Computed values

Compound; Method; Remark; Harmonic free energy of adsorption at 10 Pa and 200 °C [eV]; Harmonic free energy of adsorption at 10 Pa and 300 °C [eV]; Harmonic free energy of adsorption at 10 Pa and 400 °C [eV]
HCl adsorbed on Mo(110); optB88-vdW//rev-vdW-DF2; "the same calculation in rev-vdW-DF2 missed its lab check on binding energies; some starts fell apart, so it may be short-lived"; 0.59; 0.78; 0.97
SiCl2/MoSi2(110) (tetragonal phase, Mo/Si-terminated); RPBE//rev-vdW-DF2; the same calculation in rev-vdW-DF2 missed its lab check on binding energies; -0.41; -0.16; 0.09